DFT results

ordered Mg$_{0.5}$Zn$_{0.5}$S (space group No. 115), temperature: 300, grain: 20; r²SCAN+rVV10; LTC in the direction of easiest heat flow at 300 K from the phonon Boltzmann equation at the r2SCAN level: 19.21 W m⁻¹ K⁻¹; average lattice thermal conductivity κ$_{L}$ at 300 K without isotope scattering (Boltzmann transport equation, r2SCAN): 18.87 W m⁻¹ K⁻¹; proportion of heat-carrying phonon scattering due to four-phonon interactions in an r2SCAN BTE calculation at 300 K: 10.0 %; cutoff MFP giving half of the total lattice thermal conductivity at 300 K by the BTE with the r2SCAN meta-GGA: 107.1 nm; r2SCAN-BTE κ$_{l}$ ∥ a at 300 K: 19.21 W m⁻¹ K⁻¹; b-axis κ$_{l}$ at T = 300 K obtained by solving the BTE with the r²SCAN functional: 19.21 W m⁻¹ K⁻¹